{"formula": "SrCaZnSn", "sg": "No. 216", "xc": "r²SCAN", "real part of the relative permittivity at 633 nm": -4.4, "imaginary part of the dielectric constant at a wavelength of 633 nm": 15}
{"formula": "half-Heusler lithium zinc arsenide", "sg": "No. 216", "xc": "r²SCAN shifted to the HSE06 gap", "refractive index n (λ → ∞)": 3.10, "high-frequency dielectric constant": 9.59, "index of refraction at 589 nm": 3.55, "direct absorption edge (α = 1 μm⁻¹) [eV]": 1.64, "theoretical optical absorption onset relative to Eg [eV]": 0.04, "direct absorption edge (α = 10 μm⁻¹) [eV]": 2.54}